Calculations on Sc2In2GaN5 [R3m] (+3% uniaxial strain along [0001]) with PET-OMat-S (machine-learned potential) yield a cell volume per atom of 12 A^3/atom.
Calculations on CaCdPb [P$\bar{6}$2m, #189] with revPBE (remark: doubtful: it includes the strain energy of another functional's geometry) yield a formation enthalpy of -0.3 eV per atom.